{"compound": "Cs₂F₄Mn", "space_group": "I4/mmm, tetragonal", "method": "hybrid DFT (HSE06)", "calculated E_gap [eV]": 4.5}
{"compound": "GeO₄Ti", "space_group": "I-4, tetragonal", "method": "CAM-B3LYP", "calculated E_gap [eV]": 9.4}
{"compound": "Hf₃Nb₂Se₉Te", "space_group": "P3m1, trigonal", "method": "hybrid DFT (HSE06)", "calculated E_gap [eV]": 0.0}
{"compound": "HfSnTe4", "space_group": "P-3m1", "method": "DFT (LDA)", "calculated E_gap [eV]": 0.0}